| compound | space group | case | method | remark | largest atomic spin magnetic moment [μ_B] |
|---|---|---|---|---|---|
| NbIrCo4 | F-43m | neutral N interstitial, 24-atom cell | HSE | - | 2.191 |
| Na₂MnSnSe₄ | P4̄ | - | r2SCAN+rVV10 | - | 4.402 |
| BaB₂VO₆ | R3̄ | - | TASK | - | 1.110 |
| La4Ni3O8 | I4/mmm | W substituting for Ni (site 1 of 2), 1 in 6 | HSE | doubtful: differences from other cells or methods may come from unequal k-meshes, smearings or other settings | 1.379 |
| Co₃C₂Se₂O₁₀ | C2/m | - | AM05 | - | 2.588 |
| LiBa2RuO6 | Fm-3m | (110) surface, 11.3 Å film | HSE | - | 0.592 |
| Rb2NaCrCl6 | Fm-3m | - | vdW-DF-cx | - | 2.899 |
| BaNi4O8 | R-3m | - | HSE12s | - | 1.703 |
| V2OF4 | P-1 | - | BEEF-vdW | - | 1.960 |
| delafossite cuprous aluminate | R3̄m | tungsten atom occupying an aluminum lattice site, 1 of 13 replaced | GGA-PBEsol | doubtful: two programs disagree under PBEsol | 1.484 |
| Mg₃NiO₄ | Pm3̄m | - | r²SCAN | - | 1.572 |
| Cs2VF4 | I4/mmm | (001) surface, 7.3 Å film | HSE | not the ground state | 2.433 |
| CrZrCN | R3m | - | HSE12s | not the ground state | 2.656 |
| Fe₂CoGa | P4/mmm | - | HISS | - | 3.139 |
| Al₆BAs₇ | R3m | neutral arsenic vacancy (site 4 of 7), cell size N_atoms = 56 | r2SCAN+D4 | - | 0.096 |
| Lu₂Ga₂B₄O₁₁N | P1 | - | r2SCAN+D3(BJ)-ATM | - | 0.505 |